{"compound": "Zn3In2Ge3N8", "space_group": "Cmm2, #35", "system": "C(N) (next to 1 In and 3 Zn), substitution level 1/16", "method": "r2SCAN", "mean density of states in a window of roughly ±0.4 eV centred on EF [states/eV per atom]": 0.091}
{"compound": "MnAuO3", "space_group": "P2_1/m, #11", "system": "neutral Au(i), calculated in a cell of 30 atoms", "method": "PBEsol", "remark": "not the ground state; doubtful: it relaxed to a cell whose proportions differ from the given one's by over 8%", "cell spin magnetic moment [Bohr magnetons]": 23.2, "largest atomic spin magnetic moment [Bohr magnetons]": 3.404}
{"compound": "InGaAl4As6", "space_group": "P3m1, #156", "system": "P(As) (site 1 of 6), substitution level 1/24", "method": "HSEsol", "calculated maximum gap around the Fermi energy [eV]": 1.298, "calculated HOMO-LUMO gap [eV]": 1.298}
{"compound": "Hf2TiIrO8", "space_group": "Cmm2, #35", "system": "(010) face, slab thickness = 10.1 Å", "method": "r2SCAN", "total magnetic moment per atom [μB/atom]": 0.08}
{"compound": "LaIrRhSb2", "space_group": "P4/nmm, #129", "method": "r2SCAN", "unit-cell parameter a [Å]": 4.603, "c [Å]": 10.35}
{"compound": "MnP-type ZrTe", "system": "(110) face, slab thickness = 6.7 Å", "method": "r2SCAN", "average nearest-neighbour interatomic distance [Å]": 2.823, "shortest interatomic distance [Å]": 2.773}
{"compound": "BaLa2SnO6", "space_group": "P2_1/c, #14", "method": "PBEsol", "vt (polycrystal) [km s⁻¹]": 2.606, "Debye temperature from elastic constants [K]": 344.1}
{"compound": "V3W2Mo3", "space_group": "Immm", "system": "(100) surface, 7.7 Å film", "method": "HISS", "electron work function [eV]": 3.90}
{"compound": "Rb2AgBiCl6", "space_group": "I4/m, #87", "system": "(100) face, slab thickness = 3.7 Å", "method": "r2SCAN", "remark": "doubtful: the gap is so narrow that the bands may be crossed or inverted", "calculated energy band gap [eV]": 0.13}
{"compound": "Mn4Ir3PtSn4", "space_group": "P-43m, #215", "method": "PBEsol", "remark": "not the ground state", "mixing energy relative to MnPtSn and MnIrSn in the F-43m structure [meV/atom]": 0.740, "ν_VRH": 0.389, "polycrystalline longitudinal sound velocity [km s⁻¹]": 3.976, "vt (polycrystal) [km s⁻¹]": 1.694, "Debye temperature from elastic constants [K]": 214.8}
{"compound": "Ta8Nb2MoW", "space_group": "I4/mmm, #139", "method": "PET-MAD-S 1.6 (machine-learned potential)", "Hill-averaged shear modulus GH [GPa]": 48.11, "polycrystalline Young's modulus (Hill) [GPa]": 129.7, "frequency of the highest optical mode at Γ in the computed cell [cm-1]": 200.3, "mixing energy relative to Ta4NbW and Ta4NbMo in the P4/mmm structure [meV/atom]": 4.963, "ν_VRH": 0.348, "polycrystalline longitudinal sound velocity [km s⁻¹]": 3.719}
{"compound": "MgSc2Sn2", "space_group": "P4/mbm, #127", "method": "PBEsol", "C33 [GPa]": 110.7, "C44 [GPa]": 58.30, "ν_VRH": 0.230, "polycrystalline longitudinal sound velocity [km s⁻¹]": 5.069, "vt (polycrystal) [km s⁻¹]": 3.002, "Debye temperature from elastic constants [K]": 349.6}
{"compound": "Sc3VRu4", "space_group": "P4/mmm, #123", "method": "r2SCAN", "ΔHf [eV/atom]": -0.56}
{"compound": "BaPd2Ge", "space_group": "R-3m", "system": "(10-10) surface, 12.6 Å film", "method": "PBEsol", "mean density of states in a window of roughly ±0.2 eV centred on EF [states/eV per atom]": 0.553}
{"compound": "GeO2", "space_group": "C2/m", "system": "(001) surface, 10.5 Å film", "method": "LDA", "remark": "doubtful: it includes the strain energy of another functional's geometry", "surface energy [J m⁻²]": 0.85}
{"compound": "LaScNi2Sn2", "space_group": "P-3m1, #164", "method": "HSE06", "C33 [GPa]": 140.6, "C44 [GPa]": 49.12, "ν_VRH": 0.269}